Crystal & Symmetry & Theory & Remark & Result \\
\hline
trigonal KGeO$_{6}$I & P312, no. 149 & DFT-r2SCAN & - & lowest zone-centre optic mode frequency (negative when imaginary) 108.2 1/cm; mean high-frequency relative permittivity 2.897; direction-averaged n(0) 1.702; birefringence Δn (n$_{e}$ − n$_{o}$) -0.252 \\
tetragonal W$_{4}$GeSi$_{7}$ & P4mm, no. 99 & MACE-MPA-0 (machine-learned potential) & - & lowest zone-centre optic mode frequency (negative when imaginary) 115.4 1/cm \\
GaAl2B2As5 & Imm2 & DFT-r2SCAN & - & lowest zone-centre optic mode frequency (negative when imaginary) 72.57 1/cm; isotropic average of the lattice thermal conductivity tensor at 300 K 32.66 W m-1 K-1; isotopically pure lattice thermal conductivity κ$_{pure}$ at 300 K, averaged over x, y and z 33.58 W m-1 K-1 \\
In2Te & C2/m & DFT-r2SCAN & doubtful & lowest zone-centre optic mode frequency (negative when imaginary) 22.71 1/cm \\